Computed values

Q: What does HSE06 give for Al₂GeO₅ (space group Pnnm)?
A: The E_f is -2.62 eV per atom.

Q: What does HSE06 give for K₂Ga₃ (space group I4/mmm)?
A: The calculated lowest direct bandgap is 0.85 eV and the calculated band-gap energy (incl. SOC) is 0.71 eV.

Q: What does the RPA on formation and cohesion (on r2SCAN's orbitals) give for Na4Ba3P4 (space group Immm)?
A: The cohesive energy E_coh from ACFDT-RPA is 2.95 eV per atom and the energy of formation from the elements within the RPA is -0.88 eV per atom.

When Ti3Al (P63/mmc) is measured, the density is 4.2 g/cm³.
Q: What does r2SCAN give for Ti₃Al (space group P6₃/mmc)?
A: The density is 4.28 g/cc, the energy above the lowest-energy combination of other phases is -41 meV per atom, the cohesion energy is 4.71 eV per atom and the total DOS at the Fermi energy is 0.53 per eV per atom.

Q: What does r2SCAN give for Pr₃Co₃Ga (space group Cmcm) (nonmagnetic calculation)?
A: The V/N is 20.3 Å³ per atom.

Q: What does r2SCAN give for Th₃Co₂Tl₂ (space group Cmmm)?
A: The magnetization M is 0.00 μB/atom.

Q: What does r2SCAN give for a (111)-oriented InSn₃Te₄ surface (space group P4/mmm)?
A: The γ_surf is 0.22 J m-2.

Task: estimate the r2SCAN+U+rVV10 result for CuC₅H₆O₄·H₂O (space group P2₁/c).
Answer: density 2.16 g/cc and energy above the lowest-energy combination of other phases 131 meV per atom

Task: estimate the r2SCAN result for TaRu₃ (space group P6̄m2).
Answer: modulus of rigidity 61 GPa and Young's modulus 171 GPa

Q: What does r2SCAN give for Ti₃Zn₂ (space group I4/mmm) (remark: the magnetic order is undecided)?
A: The magnetization M is 0.15 μB/atom.

Task: estimate the r2SCAN+rVV10 result for AgIr(SO₄)₂ (space group C2/m).
Answer: V/N 12.2 Å³ per atom

Task: estimate the r2SCAN+U result for Li₅Mn₃Ti₂O₁₀ (space group P1̄).
Answer: V/N 9.4 Å³ per atom

Task: estimate the r2SCAN result for CeRh₂ (space group Fd3̄m).
Answer: E_f -0.75 eV per atom

Task: estimate the r2SCAN+rVV10 result for CsMgAs (space group P4/nmm).
Answer: E_f -0.86 eV per atom

Task: estimate the r2SCAN result for MnFe4Al3 (space group P4/mmm).
Answer: modulus of rigidity 71 GPa and Young's modulus 179 GPa

Q: What does the RPA on formation and cohesion (on r2SCAN's orbitals) give for TiCoPt (space group Cmcm)?
A: The cohesive energy E_coh from ACFDT-RPA is 5.41 eV per atom.